GdPd [Cmcm] by r2SCAN meta-GGA => ρ 9.58 g/cm^3, decomposition energy (negative if stable) -62 meV/atom, cohesive energy per atom 4.91 eV atom⁻¹, density of states at the Fermi energy 0.66 per eV per atom